Simulation summary

Calculations on LaGaN (No. 63) with DFT (r2SCAN) yield a Ga quadrupolar coupling constant CQ (absolute value) of 43.0 MHz, a highest nuclear quadrupole resonance frequency of gallium of 21.6 MHz, a main component Vzz of the EFG tensor at N of 2.10 ×10²¹ V/m², an EFG asymmetry (N) of 0.16, a N quadrupolar coupling constant CQ (absolute value) of 1.04 MHz and a highest nuclear quadrupole resonance frequency of nitrogen of 0.820 MHz.
Calculations on LiSrInF6 (No. 149) with DFT (r2SCAN) yield a Sr quadrupolar coupling constant CQ (absolute value) of 21.1 MHz, a highest nuclear quadrupole resonance frequency of strontium of 3.51 MHz, a main component Vzz of the EFG tensor at In of 2.42 ×10²¹ V/m², an EFG asymmetry (In) of 0.00, an In quadrupolar coupling constant CQ (absolute value) of 45.2 MHz and a highest nuclear quadrupole resonance frequency of indium of 7.53 MHz.
With DFT (r2SCAN), we obtain for SrInGa (No. 44) a Ga quadrupolar coupling constant CQ (absolute value) of 5.43 MHz and a highest nuclear quadrupole resonance frequency of gallium of 2.76 MHz.
With DFT (r2SCAN), we obtain for Na3CoMn3S8 (R-3m) a Co quadrupolar coupling constant CQ (absolute value) of 4.78 MHz, a highest nuclear quadrupole resonance frequency of cobalt of 1.02 MHz, a main component Vzz of the EFG tensor at Mn of -1.32 ×10²¹ V/m², an EFG asymmetry (Mn) of 0.77, a Mn quadrupolar coupling constant CQ (absolute value) of 10.6 MHz and a highest nuclear quadrupole resonance frequency of manganese of 2.90 MHz.